DFT results

[DFT (PBEsol)] Ta in Im-3m, randomly placed Ge atoms on Ta sites, 6.0 per 100 lattice sites: typical nearest-neighbour Ge–Ge separation = 3.75 Å, typical distance d(Ge–Ta) to the closest Ta atom = 2.77 Å, typical nearest-neighbour Ta–Ta separation = 2.80 Å